We ran r2SCAN meta-GGA on CaRh4P2 (calcium rhodium phosphide) (P4_2/mnm, no. 136) and found that its perceptual lightness L* is 84, its CIE a* is 0.00, its CIELAB yellow-blue coordinate b* is 2 and its C* value in CIELAB color space is 2.
When the Ce-Zn-Sn compound Ce2Zn5Sn (Cmcm, no. 63) is calculated with r2SCAN meta-GGA, the perceptual lightness L* is 76, the CIE a* is 2, the CIELAB yellow-blue coordinate b* is 3 and the C* value in CIELAB color space is 4.
We ran r2SCAN meta-GGA on β-Sn5Ti6 and found that its perceptual lightness L* is 73, its CIE a* is 3, its CIELAB yellow-blue coordinate b* is 0.00 and its C* value in CIELAB color space is 3.
We ran r2SCAN meta-GGA on Hf2NiSi2 (hafnium nickel silicide) (C2/m, no. 12) and found that its perceptual lightness L* is 76, its CIE a* is 0.00, its CIELAB yellow-blue coordinate b* is 6 and its C* value in CIELAB color space is 6.
We ran r2SCAN meta-GGA on the Sc-Ti-Cu compound ScTiCu (P4/nmm, no. 129) and found that its perceptual lightness L* is 81, its CIE a* is -2, its CIELAB yellow-blue coordinate b* is 12 and its C* value in CIELAB color space is 13.
When MgAg7Zn5 (Imm2) is calculated with r2SCAN meta-GGA, the perceptual lightness L* is 91, the CIE a* is 0.00, the CIELAB yellow-blue coordinate b* is 0.00 and the C* value in CIELAB color space is 0.00.
When the Li-Sn compound Li2Sn5 (P4/mbm, no. 127) is calculated with r2SCAN meta-GGA, the perceptual lightness L* is 95, the CIE a* is -1, the CIELAB yellow-blue coordinate b* is 0.00 and the C* value in CIELAB color space is 1.
When SrMnIrSi2 (strontium manganese iridium silicide) (I-4m2, no. 119) is calculated with r2SCAN meta-GGA, the perceptual lightness L* is 74, the CIE a* is -3, the CIELAB yellow-blue coordinate b* is 5 and the C* value in CIELAB color space is 6.
When the Hf-Pd-Au compound HfPd6Au2 (C2/m, no. 12) is calculated with r2SCAN meta-GGA, the perceptual lightness L* is 81, the CIE a* is 0.00, the CIELAB yellow-blue coordinate b* is 5 and the C* value in CIELAB color space is 5.
When Sr3CrN3 (strontium chromium nitride) (P6_3/m, no. 176) is calculated with r2SCAN meta-GGA, the perceptual lightness L* is 59, the CIE a* is -5, the CIELAB yellow-blue coordinate b* is 5 and the C* value in CIELAB color space is 7.
When the Ba-Sr-Mg compound BaSr6Mg6 (Immm, no. 71) is calculated with r2SCAN meta-GGA, the perceptual lightness L* is 84, the CIE a* is 3, the CIELAB yellow-blue coordinate b* is 5 and the C* value in CIELAB color space is 6.
When SnIn2Ir2RhY3 (Amm2, no. 38) is calculated with r2SCAN meta-GGA, the perceptual lightness L* is 74, the CIE a* is -3, the CIELAB yellow-blue coordinate b* is -5 and the C* value in CIELAB color space is 6.
We ran r2SCAN meta-GGA on DyPtP (dysprosium platinum phosphide) (P-6m2, no. 187) and found that its perceptual lightness L* is 71, its CIE a* is 2, its CIELAB yellow-blue coordinate b* is 7 and its C* value in CIELAB color space is 7.
We ran r2SCAN meta-GGA on the Ba-Pd-Cu compound Ba2Pd2Cu15 (R-3m, no. 166) and found that its perceptual lightness L* is 79, its CIE a* is 3, its CIELAB yellow-blue coordinate b* is 2 and its C* value in CIELAB color space is 4.
When the Zr-Co-Zn compound Zr3Co2Zn3 (P-62m, no. 189) is calculated with r2SCAN meta-GGA, the perceptual lightness L* is 80, the CIE a* is -2, the CIELAB yellow-blue coordinate b* is 3 and the C* value in CIELAB color space is 4.
When the La-Ru-Pd-Ga compound LaRu2PdGa4 (R-3m, no. 166) is calculated with r2SCAN meta-GGA, the perceptual lightness L* is 75, the CIE a* is 2, the CIELAB yellow-blue coordinate b* is 1 and the C* value in CIELAB color space is 3.
We ran r2SCAN meta-GGA on Rh8Sn (I4/mmm) and found that its perceptual lightness L* is 88, its CIE a* is 1, its CIELAB yellow-blue coordinate b* is 1 and its C* value in CIELAB color space is 1.
We ran r2SCAN meta-GGA on the Ta-Nb-W compound TaNb6W (Amm2, no. 38) and found that its perceptual lightness L* is 78, its CIE a* is 1, its CIELAB yellow-blue coordinate b* is -1 and its C* value in CIELAB color space is 2.
When Ba3Zn2Ga2 (C2/m) is calculated with r2SCAN meta-GGA, the perceptual lightness L* is 75, the CIE a* is 4, the CIELAB yellow-blue coordinate b* is 7 and the C* value in CIELAB color space is 8.
We ran r2SCAN meta-GGA on the Ni-Zn compound NiZn5 (Amm2, no. 38) and found that its perceptual lightness L* is 82, its CIE a* is -1, its CIELAB yellow-blue coordinate b* is -4 and its C* value in CIELAB color space is 4.
We ran r2SCAN meta-GGA on ScPtGaGe (scandium platinum gallium germanide) (Cmc2_1, no. 36) and found that its perceptual lightness L* is 77, its CIE a* is 1, its CIELAB yellow-blue coordinate b* is 0.00 and its C* value in CIELAB color space is 1.
When TaCoB4 (tantalum cobalt boride) (P6/mmm, no. 191) is calculated with r2SCAN meta-GGA, the perceptual lightness L* is 77, the CIE a* is 2, the CIELAB yellow-blue coordinate b* is 3 and the C* value in CIELAB color space is 4.
When Pd8GaGe2 (palladium gallium germanide) (C2/m, no. 12) is calculated with r2SCAN meta-GGA, the perceptual lightness L* is 79, the CIE a* is 0.00, the CIELAB yellow-blue coordinate b* is 3 and the C* value in CIELAB color space is 3.
When the Ag-In compound Ag3In (Pmmn, no. 59) is calculated with r2SCAN meta-GGA, the perceptual lightness L* is 85, the CIE a* is 15, the CIELAB yellow-blue coordinate b* is 5 and the C* value in CIELAB color space is 16.